DFT results

Crystal; Symmetry; Case; Functional; Computed VBM–CBM gap [eV]
Bi3InO6; No. 36; -; HSE06 hybrid DFT; 3.17
SrGe(BO3)2; R-3; start: r²SCAN; GW (G0W0@r2SCAN); 7.77
CaSiTeO6; No. 149; -; HSEsol; 5.74
Sr6SnO8; Fm-3m; -; evGW0; 4.88
ZrFe2Si2; I4/mmm; -; r2SCAN meta-GGA; 0.00
NaCaAlF6; P-31c; -; HSE06 hybrid DFT; 9.60
Ba3(BO3)2; No. 167; -; HSE06 hybrid DFT; 6.02
YNi5Al7; Imm2; -; r2SCAN meta-GGA; 0.00
CuIn3P2Te2; No. 115; -; r2SCAN meta-GGA; 0.27
CaPtSn; No. 62; -; r2SCAN meta-GGA; 0.00
Cs2CdFe(CN)6; No. 225; -; r2SCAN meta-GGA; 4.71
La11BiGa20O48; No. 22; -; HSE06 hybrid DFT; 4.24